Calculated properties

r2SCAN linear response gives hexagonal NiSe a Weiss temperature from linear-response exchange parameters of -571 K, a spin-wave velocity (linear response) of 112.7 km/s and a molecular-field Néel point from a linear-response calculation of 729 K.
r2SCAN linear response gives AgFe5O8 in P4332 a Weiss temperature from linear-response exchange parameters of -1167 K, a TC^MFA (linear response) of 1219 K and a spin stiffness D from linear-response theory of 1184 meV Å².